* ordered Cd0.5Hg0.5As2 (No. 22): WC (remark: doubtful: it includes the strain energy of another functional's geometry) mixing energy relative to CdAs2 and HgAs2 in the I4122 structure 5.759 meV/atom
* ordered Cd0.25Hg0.75As2 (No. 21): HSE06 (remark: doubtful: it includes the strain energy of another functional's geometry) mixing energy relative to CdAs2 and HgAs2 in the I4122 structure 2.679 meV/atom